| Formula | Space group | Method | Density of states within about 0.2 eV of the Fermi level [states/eV per atom] |
|---|---|---|---|
| hexagonal Sn₃RhIr₂Mg₃ | P6̄2m | HSE | 0.359 |